Computed values

MgVO₃ (Cmcm, no. 63) | r2SCAN+U (remark: without scattering by spins) | κ_ph,a (600 K, r2SCAN+U BTE) 5.90 W/m-K | lattice contribution to the thermal conductivity along b at 600 K (Peierls–Boltzmann equation, r2SCAN with a Hubbard U correction) 4.46 W/m-K | phonon thermal conductivity in the c direction at 600 K from the BTE with r2SCAN+U force constants 6.54 W/m-K | maximum directional κ_L at 600 K from the r2SCAN+U phonon Boltzmann transport equation 6.54 W/m-K | average lattice thermal conductivity of the isotopically pure crystal at 600 K (BTE, r2SCAN+U) 5.65 W/m-K
Cr₂SiO₄ (chromium(II) orthosilicate) (Fddd, no. 70) | r2SCAN+U (remark: without scattering by spins) | κ_ph,a (600 K, r2SCAN+U BTE) 6.59 W/m-K | lattice contribution to the thermal conductivity along b at 600 K (Peierls–Boltzmann equation, r2SCAN with a Hubbard U correction) 3.14 W/m-K | phonon thermal conductivity in the c direction at 600 K from the BTE with r2SCAN+U force constants 9.14 W/m-K | maximum directional κ_L at 600 K from the r2SCAN+U phonon Boltzmann transport equation 9.14 W/m-K | average lattice thermal conductivity of the isotopically pure crystal at 600 K (BTE, r2SCAN+U) 6.31 W/m-K
LaAl₃(BO₃)₄ (R32, no. 155) | r2SCAN+U | κ_ph,a (600 K, r2SCAN+U BTE) 5.13 W/m-K | lattice contribution to the thermal conductivity along b at 600 K (Peierls–Boltzmann equation, r2SCAN with a Hubbard U correction) 5.13 W/m-K | phonon thermal conductivity in the c direction at 600 K from the BTE with r2SCAN+U force constants 4.45 W/m-K | maximum directional κ_L at 600 K from the r2SCAN+U phonon Boltzmann transport equation 5.13 W/m-K | Λ_50 (r2SCAN+U phonon BTE, 600 K) 8.9 nm | average lattice thermal conductivity of the isotopically pure crystal at 600 K (BTE, r2SCAN+U) 4.94 W/m-K
CaLaCrTiO₆ (Pc, no. 7) | r2SCAN+U (remark: without scattering by spins) | κ_ph,a (600 K, r2SCAN+U BTE) 2.81 W/m-K | lattice contribution to the thermal conductivity along b at 600 K (Peierls–Boltzmann equation, r2SCAN with a Hubbard U correction) 2.77 W/m-K | phonon thermal conductivity in the c direction at 600 K from the BTE with r2SCAN+U force constants 2.80 W/m-K | maximum directional κ_L at 600 K from the r2SCAN+U phonon Boltzmann transport equation 2.83 W/m-K | average lattice thermal conductivity of the isotopically pure crystal at 600 K (BTE, r2SCAN+U) 2.78 W/m-K
CrV(P₂O₇)₂ (P1, no. 1) | r2SCAN+U (remark: without scattering by spins) | κ_ph,a (600 K, r2SCAN+U BTE) 2.64 W/m-K | lattice contribution to the thermal conductivity along b at 600 K (Peierls–Boltzmann equation, r2SCAN with a Hubbard U correction) 2.17 W/m-K | phonon thermal conductivity in the c direction at 600 K from the BTE with r2SCAN+U force constants 1.82 W/m-K | maximum directional κ_L at 600 K from the r2SCAN+U phonon Boltzmann transport equation 2.73 W/m-K | average lattice thermal conductivity of the isotopically pure crystal at 600 K (BTE, r2SCAN+U) 2.15 W/m-K